First-principles data

CCSD(T)//ωB97X-D3(BJ) predicts that the gas-phase ion-pair formation e⁻ + SiCpH → SiH⁺ + Cp⁻ + e⁻ (remark: not checked against measurements) has a thermochemical threshold at 0 K of 9.18 eV.
CCSD(T)//ωB97X-D3(BJ) predicts that the gas-phase dissociative electron attachment e⁻ + Ta(SH)4 → Ta(SH)3 + SH⁻ (remark: not checked against measurements; a ground state's spin is unsure) has a thermochemical threshold at 0 K of 1.37 eV.
ωB97M-V//ωB97X-D3(BJ) gives the gas-phase dissociative ionization e⁻ + WOCl4(OMe2) → WOCl4 + Me2O⁺ + 2 e⁻ (remark: not checked against measurements) a thermochemical threshold at 0 K of 10.49 eV.
r2SCAN-D4//ωB97X-D3(BJ) gives the gas-phase ion-pair formation e⁻ + TeH(OMe) → TeH⁻ + OCH3⁺ (rearranged) + e⁻ (remark: not checked against measurements) a thermochemical threshold at 0 K of 7.26 eV.
CCSD(T)//ωB97X-D3(BJ) gives the gas-phase dissociative electron attachment e⁻ + SiH2Cl → SiHCl + H⁻ (remark: not checked against measurements) a thermochemical threshold at 0 K of 1.77 eV.
ωB97M-V//ωB97X-D3(BJ) gives the gas-phase dissociative ionization e⁻ + ZnCl(StBu) → ZnCl + StBu⁺ (rearranged) + 2 e⁻ (remark: not checked against measurements) a thermochemical threshold at 0 K of 9.71 eV.
PBE0-D3(BJ)//ωB97X-D3(BJ) gives dissociative ionization of gas-phase NiHBr by electron impact to give NiBr⁺ + H + 2e⁻ (remark: not checked against measurements; a ground state's spin is unsure) a thermochemical threshold at 0 K of 11.15 eV.
ωB97M-V//ωB97X-D3(BJ) gives e + Te(SH)2 → SH + Te(SH)+ + 2e (dissociative ionization, gas phase) (remark: not checked against measurements; a ground state's spin is unsure) a thermochemical threshold at 0 K of 10.69 eV.
PBE0-D3(BJ)//ωB97X-D3(BJ) predicts that the gas-phase dissociative electron attachment e⁻ + BCl2(OiPr) → BCl2⁻ + OiPr (remark: not checked against measurements) has a thermochemical threshold at 0 K of 4.51 eV.
PBE0-D3(BJ)//ωB97X-D3(BJ) predicts that e + WCl5(OH) → OH + WCl5+ + 2e (dissociative ionization, gas phase) (remark: not checked against measurements) has a thermochemical threshold at 0 K of 11.38 eV.
PBE0-D3(BJ)//ωB97X-D3(BJ) predicts that the formation of the PI2⁺/I⁻ ion pair in electron collisions with free PI3 molecules (remark: not checked against measurements) has a thermochemical threshold at 0 K of 7.08 eV.
ωB97M-V//ωB97X-D3(BJ) predicts that the gas-phase dissociative electron attachment e⁻ + MoH(CO)4 → Mo(CO)4 + H⁻ (remark: not checked against measurements) has a thermochemical threshold at 0 K of 1.03 eV.